DFT results

IrMn3, (0001) thin film, approx. thickness 8 Å, Mg instead of the outermost Mn | PBEsol | density of states within about 0.2 eV of the Fermi level 1.016 states/eV per atom
AlAs2Ga5P4 (space group P3m1), point defect V_P^0 (site 4 of 4), supercell of 36 atoms | WC | calculated gap between filled and empty levels 0.000 eV
α-trisilicon tetranitride, point defect B_Si (site 2 of 2), substituted fraction x = 1/12 | PBE | substitution energy 2.63 eV
As3B2In2P (space group Fmm2) | PBE | mean distance from P to its 2 nearest neighbours 2.062 Å
IrNi3Pd2Si3 (space group Amm2) | PET-OMat-S (machine-learned potential) | transverse speed of sound in a polycrystal 2.668 km/s | elastic Debye temperature 382.8 K
tetragonal lanthanum oxide fluoride, point defect V_F^0, supercell of 24 atoms | HSE06@PBE | calculated widest gap near the Fermi level 3.926 eV | calculated gap between filled and empty levels 1.353 eV | net spin moment of the cell 1 μB | largest spin moment on one atom 0.046 μB
Ba2ZrTiO6 (space group Cm), neutral O vacancy (next to 1 Ti), 30-atom cell, from the pure elements | PBEsol | formation energy 5.56 eV
ZrMoSe2Te2 (space group Cm), sheet, 2 layers | rev-vdW-DF2 | work function 5.00 eV
zinc-blende gallium monoarsenide (space group F-43m), point defect Fe_Ga, substituted fraction x = 1/27 | PET-OMat-S+D3(BJ) (machine-learned potential) | substitution energy 1.61 eV
Cd3Hg2Se2Te3 (space group R3m) | PBEsol | formation energy -0.32 eV per atom
B3Al2P5 (space group Cm) | HSE06 | calculated widest gap near the Fermi level 1.040 eV | calculated gap between filled and empty levels 1.040 eV
ordered Ta0.5Nb0.5N (space group P-6m2) | PET-OMat-S (machine-learned potential) (remark: without LO-TO splitting) | highest zone-center phonon frequency 623 cm⁻¹
chalcopyrite silver indium ditelluride, (110) slab, thickness t = 9.1 Å | WC | electron affinity 4.14 eV
Sr2TiSnO6 (space group P4/mmm) | LDA (remark: doubtful: it includes the strain energy of another functional's geometry) | formation energy -3.07 eV per atom
alpha-zirconium nitride iodide | LDA (VWN) | calculated smallest direct gap 1.156 eV
1T-hafnium(IV) sulfide (space group P-3m1), nanosheet, 3-layer slab | PBE+D3(BJ) | cleavage energy 0.43 J/m²